Calculated properties

orthorhombic ordered Ba0.5Sr0.25Ca0.25TiO3 (space group Imm2) by MACE-MPA-0 (machine-learned potential) (remark: doubtful: the cell and its end members may not have kept one structure) → energy of mixing from BaSrTi2O6 and BaCaTi2O6 in the Cm structure 1.146 meV/atom